Simulation summary

At the r²SCAN+rVV10 level, a surface O atom (bonded to 3 Ir, and to Mg of the adsorbate; 0.1 Å above the adsorbate-free surface's top heavy atom) beside intact adsorbed MgCp2 on O-covered Ir(111) (0.25 ML, fcc sites, 2×2) (θ = 0.98 nm⁻²) (remark: partly dissociated, with a bond stretched by over 18%) shows a smallest bonded O–Ir distance of 2.08 Å, a largest bond length d(O–Ir) of 2.14 Å and a surface–adsorbate O–Mg bond length of 1.99 Å. At the r²SCAN+rVV10 level, a surface O atom (bonded to 3 Ir; 2.4 Å below the surface's top heavy atom; one of 6 alike) of bare IrO2 (110) substrate (remark: the thin slab distorts) shows a smallest bonded O–Ir distance of 1.95 Å and a largest bond length d(O–Ir) of 2.00 Å.